Ba3Bi4 (Cmcm)
functional: r2SCAN+rVV10
5d-projected local density of states at the Fermi level per eV per barium atom: 0.14
6s-projected local density of states at the Fermi level per eV per bismuth atom: 0.021
6p-projected local density of states at the Fermi level per eV per bismuth atom: 0.23